Calculated properties

PBEsol with spin–orbit coupling + Landauer transport predicts that the (501)/[010] STGB in C11b WSi2 (remark: the same calculation in r2SCAN missed its lab check on pure metals' clean boundaries; sensitive to the cell, as the crystal has few channels) has a specific resistance of 7.68 fΩ m², a mean electron reflection probability of 50.5 % and a Landauer conductance per area of 0.06579 ×10¹⁵ S/m².